First-principles data

[HSE06] AgScCl4 (Cmmm): theoretical minimum direct band gap = 3.33 eV